interstitial O near the interface of monoclinic HfO2(001) on amorphous SiO2, 5.4 Å into the amorphous SiO2 from interface 2, bonded to 2 Si at charge 0, bonded to 2 Si at charge -2; HSE06 (remark: one site in one model; the defect moves or rebonds away from this site); net spin magnetic moment in charge state -1 1 μ_B; distance from the O atom to its nearest bonded neighbor, Si, in the -1 charge state 1.604 Å; IAO charge on the oxygen atom (q = -1) -0.92 e; largest Hirshfeld atomic magnetic moment, on O, in charge state -1 0.47 μ_B
an adatom of Pd on free-standing monolayer 1T-SnSe2; HSE06 (remark: such sites, shapes and spins missed their lab check); M_tot (spin only, q = +2) 0.0 μ_B; nearest-neighbor Pd–Se distance in charge state +2 2.38 Å; z(Pd) − z(outer atomic plane), charge state q = +2 0.19 Å; Q_B(Pd) at q = +2 0.06 e; M_tot (spin only, q = +1) 1 μ_B; nearest-neighbor Pd–Se distance in charge state +1 2.42 Å